Computed values

Compound, Case, Method, Remark, Result
α-cristobalite SiO2(101) with 4.9 single silanols per nm², "band of the Si-O stretch of O bonded to Hf and Si (mixed with the Hf-O stretch of O bonded to Hf and Si; one mode per cell) at the reacting site before the step Hf-O-H* + ZnEt2 → Hf-O-ZnEt* + C2H6 (earlier: HfCl4 binds at O-H and loses Cl as HCl, then H2O replaces the grafted group's Cl with OH, releasing HCl (three times)), 1.6 nm² cell", PBEsol, "not checked against measurements; rough, from few k-points", sum of the two in-plane components of the infrared intensity per cell 31 km/mol
clean (-111) facet of m-HfO2, "band of the torsion of CH3 bonded to N (mixed with the skeletal bend at Si bonded to two C, N and O; rock of CH3 bonded to Si; the highest in wavenumber of 3 such; one mode per cell) at the reacting site after the step SiMe2(NMe2)2 → SiMe2(NMe2)* + NMe2*, A_cell = 1.3 nm²", r2SCAN+rVV10, not checked against measurements; the product may have lower forms, "infrared intensity I⊥ (per cell, field perpendicular to the surface plane) 0.0 km/mol"
"H-saturated Si(100)-2×1 (two H per dimer, one on each Si)", "band of the C-C stretch of CH3 bonded to C (mixed with the skeletal bend at C bonded to three C and Hf; 2 modes per cell) at the reacting site after the step Si-H* + Hf(MeCp)2Me(OMe) → Si-Hf(MeCp)2(OMe)* + CH4, A_cell = 1.2 nm²", PBEsol, not checked against measurements; the product may have lower forms, "infrared intensity I⊥ (per cell, field perpendicular to the surface plane) 0.1 km/mol"
β-Si3N4(0001) with NH2 and NH coverages of 6.0 and 6.0 nm⁻², "band of the wag of CH2 bonded to two C (mixed with the C-C stretch of CH2 bonded to two C; C-C stretch of CH bonded to two C and Ru; the lower in wavenumber of 2 such; one mode per cell) at the reacting site after the step Ru(chd)(CO)3 → Ru(chd)(CO)2* + CO (chd = 1,3-cyclohexadiene), A_cell = 1.5 nm²", rev-vdW-DF2, not checked against measurements; the product may have lower forms, "infrared intensity I⊥ (per cell, field perpendicular to the surface plane) 0.7 km/mol"